PBEsol gives Mn substituting for Al at the Σ3 (112)[11̄0] symmetric tilt grain boundary of L1₂ Al₃Sc (GB solute coverage = 0.61 atoms nm⁻²) (remark: not checked against measurements; the functionals disagree on the sign) a most-stable-site segregation energy, bulk Al₃Sc same-site reference, negative when bound of 0.07 eV.